CdCl2-type MgCl2; HSE06@PBE; calculated smallest valence-to-conduction band gap at the same k-point: 6.962 eV; vs experimental value: band gap 9.2 eV
SnO (Pnma); optB88-vdW; calculated smallest valence-to-conduction band gap at the same k-point: 2.272 eV; vs experimental value: SnO (P4/nmm): smallest direct gap 2.5 eV